r²SCAN+rVV10 run on C15H14ClN (space group Cc, No. 9) finished: mean electron effective mass = 29.00 electron masses
r²SCAN run on Ca2CuRh3O8 (space group Cm, No. 8) finished: calculated least direct gap = 0.22 eV